- PtIn2 (Fm-3m), +2.25% uniaxial strain along [110]: rVV10 average DOS within approximately ±0.2 eV of the Fermi level 0.424 states/eV per atom, ⟨vF⟩ 10.21 10⁵ m/s, energy relative to the unstrained structure 2.552 meV/atom, uniaxial stress (tension positive) 1.655 GPa
- Ga2TaNbO8 (Cmmm): DFT (r2SCAN) lowest zone-centre optic mode frequency (negative when imaginary) -30.46 cm⁻¹, mean electronic dielectric constant ε∞ 4.918, n∞ (orientational average) 2.218